According to DD-RSH-CAM, Ge_Si in N2OSi2 (Cmc21) (remark: a charge may not be stable; the carriers may be the host's own; the host's gap may be too wide) has a transition level below conduction band (-2/-4) of 0.14 eV.
At the DFT (PBEsol) level, Nb_4 cluster on the bare buckled-dimer Si(100) surface in its p(2×2) cell (most stable cluster geometry obtained, surface reaction not included) (remark: the same calculation in r2SCAN+rVV10 missed its lab check; an atom lies within the surface; may include a change of the surface itself; a cluster fell apart in this method; the flat form isn't level) shows an energy per atom relative to the bulk metal of 0.61 eV.
At the DD-r²SCAN level, Zn on Al's site next to Zr on Al's site in α-Al2O3 (R-3c) (in its lowest form at each charge) (remark: not checked against measurements) shows a relaxation volume (charge 0) of 15.8 Å³, a slope of the formation energy with tensile biaxial strain in the (001) plane (charge 0) of -490 meV/% and a slope of the formation energy with tensile strain under uniaxial stress along [100] (charge 0) of -173 meV/%.
At the DD-PBE0 on HSE06 geometries level, the Vac_O–Nb_Hf complex in m-HfO2 (charge 0, spin 1/2, on the O site with 4 Hf at a mean 2.20 Å, about C1 symmetry, nucleus: Hf with 6 O at 2.03 to 2.24 Å, 3.41 Å from the atom with the most spin) shows a net spin on the atom (in its Voronoi cell) of 0.002 electrons.
At the HSE06 on r²SCAN geometries level, an O atom (bonded to 3 In; 3.76 Å from the defect) at an O vacancy holding one H (charge -1; as H on metal; the missing O was bonded to 1 In and 3 Ga; nearest metals Ga at 1.7 Å, Ga at 1.9 Å, Ga at 2.2 Å, In at 2.5 Å and Ga at 3.4 Å) in a-InGaO (In:Ga = 1:2) (remark: such values missed their lab check; a learned potential made the glass; it may ionize in a larger cell; metals trap two of the electrons, and in HSE06 such forms are almost never as stable as charge +1) shows a quadrupole coupling C_Q of ¹⁷O of 4.78 MHz.
At the PBEsol on rescaled r²SCAN geometries level, the interstitial-interstitial C–H complex in Co (Fm-3m) (supercell, N_sites = 108) (remark: not checked against measurements; only an order of magnitude, with no vibrational entropy) shows a log10 of the equilibrium pairing constant (the pairs' concentration over the product of the lone atoms', all per host atom, in dilute solution at 100 °C) of 1.5 and a log10 of the equilibrium pairing constant (the pairs' concentration over the product of the lone atoms', all per host atom, in dilute solution at 400 °C) of 1.4.
At the LDA on r²SCAN+rVV10 geometries level, a polar Pca2_1 Hf0.5Zr0.5O2(001) slab between the (110) faces of two tungsten electrodes shorted together (8 cation planes thick, ordered alloy, bcc W strained to fit the film, single domain, polarization counted from cubic fluorite, with Ga in place of all the outermost cations and 1/2 O removed for each outermost cation at its top interface, polarized toward the top interface) (remark: the same calculation in HSE06 missed its lab check; an interface reacted) shows an electron barrier (interface that the polarization points away from) of 1.26 eV, an electron barrier (interface that the polarization points toward) of 1.58 eV, a hole barrier (interface that the polarization points away from) of 2.72 eV and a hole barrier (interface that the polarization points toward) of 2.40 eV.
At the r²SCAN+rVV10//rev-vdW-DF2 level, the reaction Cu(hfac)(vtms)* → Cu(CF3C(O)CC(CF3)O)(vtms)* + H* on Al-terminated θ-CuAl2(001) precovered with 1.6 CH3CH(CH2)CH3 per nm² (1.83 nm² cell, hfac: hexafluoroacetylacetonate, vtms: vinyltrimethylsilane, SiC5H12) (remark: the same calculation in rev-vdW-DF2 missed its lab check on clean surfaces' barriers; the layer has a lower arrangement that the search missed; the clean surface was searched harder than the layer; the clean surface's value is doubtful; it binds differently on the clean surface) shows an energy of the transition state less that on the clean surface, both relative to the gas of 0.57 eV.
According to DFT (PBEsol), a lone F adatom on an octahedrally coordinated (1T) ZrS2 monolayer (remark: the same calculation in r2SCAN+rVV10 missed its lab check on barriers) has a hopping diffusion barrier in the easiest direction of 0.698 eV.
According to RPBE//r²SCAN+rVV10, the reaction S-H* + Ti(NMe2)4 → S-Ti(NMe2)3* + HNMe2 (first ligand exchange) on Ge(100)-(2×1), with one SH and one H on each dimer, and every SH on the same side of the row (1.28 nm² cell) (remark: not checked against measurements) has an adsorption energy before reaction (negative if bound) of 0.68 eV, a reaction energy (from the separated reactants to the separated products) of 0.09 eV, a reaction energy (from the separated reactants to the separated products, at the best site found) of -0.31 eV, a reaction energy (from the separated reactants to the adsorbed products, before desorption) of 0.41 eV and a desorption energy of the gaseous product of -0.33 eV.
At the TASK level, a vacant O site near the amorphous Al2O3/monolayer MoS2 interface (a-Al2O3 side, 2.1 Å from interface 1, site with 3 Al nearest neighbors) (remark: one site in one model; one charge is only metastable; a nearby site is lower; a lower state of another sort isn't counted; includes a wider rearrangement of the stack; not converged with the cell's size; an unsure charge correction; a lower structure may be missing; the same calculation in HSE06 missed its lab check) shows a transition level above valence band of monolayer MoS2 (+2/+1) of 2.47 eV and a transition level above valence band of monolayer MoS2 (+2/0) of 2.09 eV.
According to harmonic transition-state theory on RPBE//rev-vdW-DF2, the reaction Ni(dmap)2* → Ni(dmap)* + dmap* on Al/Ni-terminated NiAl(110) precovered with 7.3 CH3 per nm² (1.64 nm² cell, dmap: 1-dimethylamino-2-propoxide) (remark: only an estimate, as no saddle converged; may be too fast, as any rise to the separated fragments isn't counted; DFT didn't follow the whole path; the reactant is unbound in this method, so this means little) has a log10 of the forward rate constant in s⁻¹ (200 °C) of -18.7, a log10 of the forward rate constant in s⁻¹ (300 °C) of -13.2 and a log10 of the forward rate constant in s⁻¹ (400 °C) of -9.4.
According to LAK on r²SCAN geometries, an O atom (bonded to 1 In, 2 Ga and 1 Zn; 3.80 Å from the defect) at interstitial H (charge -1; as a hydroxyl; nearest metals Zn at 2.3 Å, Zn at 2.4 Å, In at 2.6 Å, Ga at 2.6 Å and Ga at 2.7 Å) in amorphous InGaZnO_x (In/Ga/Zn molar ratio 2/3/1) (remark: such values missed their lab check; a learned potential made the glass; metals trap two of the electrons, and in HSE06 such forms are almost never as stable as charge +1; includes a lasting rearrangement of the glass) has a quadrupole coupling C_Q of ¹⁷O of -1.90 MHz.
At the HSE06 ΔSCF level, an O atom (bonded to 1 H at 1.05 Å and 2 Si at 1.72 to 1.73 Å; bonded to the added H; 4.2 Å into the amorphous SiO2 from the interface) at interstitial H (charge +1; 4.8 Å into the amorphous SiO2 from the interface) in a stack of SiO2 on Si0.75Ge0.25(001) strained to Si (remark: atoms' shifts narrowly missed their lab check; one small model of the interface; the alloy is an ordered stand-in) shows a core-level O 1s binding-energy shift (relative to the mean line inside the amorphous SiO2 without the defect) of 2.92 eV.
According to DFT (PBEsol), Sc at the Σ13 (431)[-111] STGB in bcc Mo (areal solute density 1/1.01 nm⁻²) (remark: only its sign in r2SCAN was checked against measurements) has a Rice-Wang change in the work of separation per solute atom (negative if embrittling) (solute left where the cleavage finds it) of -0.43 eV.
According to hybrid DFT (HSE06), a silicon monovacancy near the interface of Si4O5N2 with the (001) face of silicon (in Si, 3.4 Å from interface 1, site coordinated by 4 Si, EF at the Si VBM, chemical potential referenced to Si) (remark: one site in one model; a nearby site is lower; a lower state of another sort isn't counted; a broken-symmetry spin state; not checked against measurements) has a formation energy (charge 0) of 4.33 eV.